DFT results

Formula	Symmetry	Case	Functional	Remark	Smallest-magnitude principal value of the HFC tensor A(¹³⁹La) [MHz]	Lanthanum-139 principal hyperfine constant A_2 (second largest in magnitude) [MHz]	Lanthanum-139 principal hyperfine constant A_zz (largest in magnitude) [MHz]
hexagonal La2O3	P-3m1	Bi on La's site, charge +1, spin 1/2, about C3v symmetry, nucleus: La with 7 O at 2.35 to 2.74 Å, 3.58 Å from the atom with the most spin, mean of 3 alike	hybrid DFT (HSE06)	this charge is never the stable one; the isotropic part lacks core polarization	-3.85	-4.35	-4.46